| crystal | space group | functional | result |
|---|---|---|---|
| NaCuPd<sub>2</sub>F<sub>8</sub> | P-1 | DFT-r2SCAN | effective mass of electrons in the [101] direction 6.5 m_0; electron effective mass at 15° from the b axis 26 m_0 |
| Cu5Au2Zn | I4/mmm | DFT-r2SCAN | imaginary dielectric function ε<sub>2</sub> (interband only) at 3 eV 5.6; imaginary dielectric function ε<sub>2</sub> (interband only) at 5 eV 5.0 |
| Ac<sub>2</sub>Pd<sub>2</sub>Au | Cmmm | DFT-r2SCAN | E<sub>f</sub> -0.88 eV per atom |
| IrPdB | P2<sub>1</sub>/m | DFT-r2SCAN | width of the hyperbolic frequency range 0.00 eV; mean interband ε″ (800–2500 nm) 30 |
| CaLaTe<sub>2</sub> | R-3m | r2SCAN+rVV10 | Bader partial charge averaged over Ca sites 1.43 e; Bader partial charge averaged over La sites 1.54 e; Bader partial charge averaged over Te sites -1.48 e |
| La2Pt3 | Cmce | DFT-r2SCAN | 5d-projected local density of states at the Fermi level per eV per lanthanum atom 0.54; 4f-projected local density of states at the Fermi level per eV per lanthanum atom 0.055; 5d-projected local density of states at the Fermi level per eV per platinum atom 0.16 |
| La4SiTe2Se | P2/m | r2SCAN+rVV10 | DOS at E<sub>F</sub> with SOC 0.44 per eV per atom |
| ScMg<sub>2</sub>Ru | Immm | DFT-r2SCAN | real part of the dielectric constant at a wavelength of 633 nm 0.94; ε<sub>2</sub> at 633 nm 21 |
| Ca<sub>2</sub>NiRh<sub>3</sub>Si<sub>4</sub> | P-4m2 | DFT-r2SCAN | per-atom electron population of the occupied Ni(3d) states 8.9; E<sub>F</sub>-referenced center of mass of the occupied Ni 3d partial DOS -2.39 eV; per-atom electron population of the occupied Rh(4d) states 8.5; E<sub>F</sub>-referenced center of mass of the occupied Rh 4d partial DOS -3.33 eV; per-atom electron population of the occupied Si(3p) states 3.0; E<sub>F</sub>-referenced center of mass of the occupied Si 3p partial DOS -3.74 eV |
| SrMg<sub>9</sub>Ag<sub>2</sub> | I4<sub>1</sub>/amd | DFT-r2SCAN | Bader partial charge averaged over Sr sites 1.31 e; Bader partial charge averaged over Mg sites 0.77 e; Bader partial charge averaged over Ag sites -4.13 e |
| Fe<sub>2</sub>NiPt<sub>9</sub> | P4/mmm | DFT-r2SCAN | volume per atom 14.5 A^3/atom |
| WSeS | P-3m1 | r2SCAN+SOC | valence-band spin-splitting energy 0.00 meV; valence-band spin-splitting constant 0.00 eV Å; magnitude of the conduction-band spin splitting 0.00 meV; spin-splitting parameter α of the conduction band 0.00 eV Å |
| MnNi<sub>7</sub>Sb<sub>2</sub>As<sub>2</sub> | I4/mmm | DFT-r2SCAN | E<sub>f</sub> -0.18 eV per atom |
| Ca<sub>4</sub>Pt<sub>3</sub> | R-3m | DFT-r2SCAN | width of the hyperbolic frequency range 0.00 eV; mean interband ε″ (800–2500 nm) 30 |
| C<sub>6</sub>H<sub>2</sub>Br<sub>2</sub>ClF | P2<sub>1</sub>/c | r2SCAN+SOC | valence-band spin-splitting energy 0.00 meV; valence-band spin-splitting constant 0.00 eV Å; magnitude of the conduction-band spin splitting 0.00 meV; spin-splitting parameter α of the conduction band 0.00 eV Å |
| CuTe | P-3m1 | r2SCAN+rVV10 | stiffness coefficient c<sub>11</sub> 64.3 GPa; stiffness coefficient c<sub>12</sub> 38.8 GPa; stiffness coefficient c<sub>13</sub> 18.8 GPa; stiffness coefficient c<sub>33</sub> 38.2 GPa; stiffness coefficient c<sub>44</sub> 10.1 GPa; stiffness coefficient c<sub>14</sub> 0.2 GPa |
| TlNpS<sub>2</sub>F | P2<sub>1</sub>/m | r2SCAN+rVV10 | electric field gradient V<sub>zz</sub> at Tl -2.64 ×10²¹ V/m²; η<sub>Q</sub>(Tl) 0.73; electric field gradient V<sub>zz</sub> at F 2.94 ×10²¹ V/m²; η<sub>Q</sub>(F) 0.47 |
| Ti<sub>3</sub>CoN | Cmcm | DFT-r2SCAN | minimum titanium–nitrogen bond distance d<sub>min</sub> 2.08 Å; minimum titanium–cobalt bond distance d<sub>min</sub> 2.46 Å |
| SrLa2In2 | P4/mbm | DFT-r2SCAN | net magnetization 0.069 T; spin polarization P at the Fermi energy -2 % |
| Nb<sub>4</sub>Zn<sub>5</sub> | I4/mmm | DFT-r2SCAN | plasma energy 3.80 eV; rms Fermi velocity ⟨v_F²⟩^(1/2) 3.27 ×10⁵ m/s; bulk resistivity × electron mean free path 13.3 ×10⁻¹⁶ Ω m²; lowest plasma frequency ω<sub>p</sub> 2.63 eV; maximum plasma frequency 5.43 eV; ρλ product along the best axis 7.26 ×10⁻¹⁶ Ω m² |
| CaMnNb<sub>2</sub>N<sub>4</sub> | Cmcm | DFT-r2SCAN | volume per atom 11.5 A^3/atom |
| ordered Zr<sub>0.75</sub>Ti<sub>0.25</sub>Sb<sub>0.5</sub>P<sub>0.5</sub> | P3m1 | DFT-r2SCAN | Bader partial charge averaged over Zr sites 1.58 e; Bader partial charge averaged over Ti sites 1.41 e; Bader partial charge averaged over Sb sites -1.21 e; Bader partial charge averaged over P sites -1.86 e |
| HfTi3Cu2 | P4mm | DFT-r2SCAN | plasma energy 3.16 eV; rms Fermi velocity ⟨v_F²⟩^(1/2) 3.55 ×10⁵ m/s; bulk resistivity × electron mean free path 19.0 ×10⁻¹⁶ Ω m²; lowest plasma frequency ω<sub>p</sub> 2.42 eV; maximum plasma frequency 3.47 eV; ρλ product along the best axis 15.5 ×10⁻¹⁶ Ω m² |
| CsHF | I4/mmm | r2SCAN+rVV10 | energy spacing of the two uppermost valence bands 0.00 eV |
| La2Pd5Sn3 | Ibam | DFT-r2SCAN | D(E<sub>F</sub>) 0.68 per eV per atom |
| Y<sub>6</sub>PtSe<sub>3</sub>S<sub>2</sub> | C2/m | DFT-r2SCAN | stiffness coefficient c<sub>46</sub> -8.1 GPa |
| ordered SrSn<sub>0.5</sub>Ge<sub>0.5</sub> | P2<sub>1</sub>/m | DFT-r2SCAN | per-atom electron population of the occupied Ge(4p) states 3.6; E<sub>F</sub>-referenced center of mass of the occupied Ge 4p partial DOS -2.23 eV |
| AcV3(BO3)4 | R3 | r2SCAN+U | mean Bader basin volume V<sub>Bader</sub> of Ac 20.1 Å^3; mean Bader basin volume V<sub>Bader</sub> of V 8.1 Å^3; mean Bader basin volume V<sub>Bader</sub> of B 1.5 Å^3; mean Bader basin volume V<sub>Bader</sub> of O 13.3 Å^3 |
| Pd<sub>8</sub>Bi<sub>2</sub>Se | Immm | DFT-r2SCAN | E<sub>f</sub> -0.19 eV per atom |
| Rh<sub>6</sub>Pt | C2/m | DFT-r2SCAN | resistivity × MFP, worst axis 4.43 ×10⁻¹⁶ Ω m² |
| ordered Hg<sub>0.5</sub>Cd<sub>0.5</sub>Se<sub>0.5</sub>S<sub>0.5</sub> | R3m | r2SCAN+rVV10 | stiffness coefficient c<sub>11</sub> 81.7 GPa; stiffness coefficient c<sub>12</sub> 47.8 GPa; stiffness coefficient c<sub>13</sub> 43.4 GPa; stiffness coefficient c<sub>33</sub> 86.3 GPa; stiffness coefficient c<sub>44</sub> 12.0 GPa; stiffness coefficient c<sub>14</sub> -6.8 GPa |
| Ca(XeF<sub>2</sub>)<sub>4</sub>(AsF<sub>6</sub>)<sub>2</sub> | P2<sub>1</sub> | r2SCAN+rVV10 | per-atom electron population of the occupied F(2p) states 5.5; band center ε_2p − E<sub>VBM</sub> of occupied F states -2.49 eV |